Q: What does harmonic transition-state theory on optB88-vdW//rev-vdW-DF2 give for the reaction SiH3N(C(CH3)(NCH3))(CH3)* → Me-amd* + SiH3* on Ru(10-15) (Me-amd: N,N'-dimethylacetamidinate) (remark: the same calculation in rev-vdW-DF2 missed its lab check on barriers; it probably has a faster way to split; further bonds break past the saddle)?
A: The log10 of the forward rate constant in s⁻¹ (200 °C) is 4.7, the log10 of the forward rate constant in s⁻¹ (300 °C) is 6.2, the log10 of the forward rate constant in s⁻¹ (400 °C) is 7.3, the log10 of the backward rate constant in s⁻¹ (300 °C, per site at unit coverages) is 2.0 and the log10 of the reaction probability per collision from the gas (300 °C) is 0.0.

Q: What does harmonic transition-state theory on RPBE//rev-vdW-DF2 give for the reaction Co(CO)3* → Co(CO)2* + CO* on Co/Si-terminated CoSi2(110)?
A: The log10 of the forward rate constant in s⁻¹ (200 °C) is 9.9, the log10 of the forward rate constant in s⁻¹ (300 °C) is 10.4, the log10 of the forward rate constant in s⁻¹ (400 °C) is 10.8 and the log10 of the backward rate constant in s⁻¹ (300 °C, per site at unit coverages) is 6.6.

Q: What does harmonic transition-state theory on RPBE//rev-vdW-DF2 give for dissociation of adsorbed AlH2(N(CH3)3) into adsorbed AlH2 and adsorbed N(CH3)3 on Al/Ir-terminated IrAl(110) (remark: a bond is so stretched that an adsorbate may be little more than its pieces; only an estimate, as no saddle converged)?
A: The log10 of the forward rate constant in s⁻¹ (200 °C) is 7.4, the log10 of the forward rate constant in s⁻¹ (300 °C) is 8.6, the log10 of the forward rate constant in s⁻¹ (400 °C) is 9.4 and the log10 of the backward rate constant in s⁻¹ (300 °C, per site at unit coverages) is 11.1.

Task: estimate the harmonic transition-state theory on r²SCAN+rVV10//rev-vdW-DF2 result for the reaction 2 NH* → NH2* + N* on Mo/N-terminated β-Mo2N(001) (remark: the same calculation in rev-vdW-DF2 missed its lab check on barriers; a much lower path may exist).
Answer: log10 of the forward rate constant in s⁻¹ (200 °C, per site at unit coverages) -7.8, log10 of the forward rate constant in s⁻¹ (300 °C, per site at unit coverages) -4.2, log10 of the forward rate constant in s⁻¹ (400 °C, per site at unit coverages) -1.7 and log10 of the backward rate constant in s⁻¹ (300 °C, per site at unit coverages) -3.1

Task: estimate the harmonic transition-state theory on RPBE//rev-vdW-DF2 result for Ni(CO)4* → Ni(CO)3* + CO* on the Al/Ni-terminated NiAl(110) surface with 12.8 preadsorbed Al atoms/nm² (surface cell area 0.94 nm²) (remark: the surface itself rearranges; an adsorbed state may be short-lived; the saddle has no imaginary mode on a rigid slab; may be too fast, as any rise to the separated fragments isn't counted; the reactant is unbound in this method, so this means little).
Answer: log10 of the forward rate constant in s⁻¹ (200 °C) 0.0, log10 of the forward rate constant in s⁻¹ (300 °C) 1.9 and log10 of the forward rate constant in s⁻¹ (400 °C) 3.2

Q: What does harmonic transition-state theory on optB88-vdW//rev-vdW-DF2 give for O loss from WO((CH3)3CN)* on the W(110) facet giving W((CH3)3CN)* + O* (remark: the same calculation in rev-vdW-DF2 missed its lab check on barriers; the saddle has no imaginary mode on a rigid slab; the barrier may be too low, as DFT didn't follow the whole path)?
A: The log10 of the forward rate constant in s⁻¹ (200 °C) is 1.0, the log10 of the forward rate constant in s⁻¹ (300 °C) is 3.0 and the log10 of the forward rate constant in s⁻¹ (400 °C) is 4.4.

Task: estimate the harmonic transition-state theory on rev-vdW-DF2 result for the reaction Rh(Cp)* + H* → Rh* + CpH* on Rh(111) (remark: this method missed its lab check on barriers; the path may rise further; a lower path, on which other bonds change too, may exist; only an estimate, as no saddle converged).
Answer: log10 of the forward rate constant in s⁻¹ (200 °C, per site at unit coverages) -4.4, log10 of the forward rate constant in s⁻¹ (300 °C, per site at unit coverages) -1.3, log10 of the forward rate constant in s⁻¹ (400 °C, per site at unit coverages) 0.9 and log10 of the backward rate constant in s⁻¹ (300 °C, per site at unit coverages) 6.6

Q: What does harmonic transition-state theory on rev-vdW-DF2 give for cyclo[CH(O)CHCHCHCHCH]* + * → cyclo[CCHCHCH(O)CHCH]* + H* over Mo(110) (remark: this method missed its lab check on barriers)?
A: The log10 of the forward rate constant in s⁻¹ (200 °C) is 4.0, the log10 of the forward rate constant in s⁻¹ (300 °C) is 5.6, the log10 of the forward rate constant in s⁻¹ (400 °C) is 6.8 and the log10 of the backward rate constant in s⁻¹ (300 °C, per site at unit coverages) is 4.9.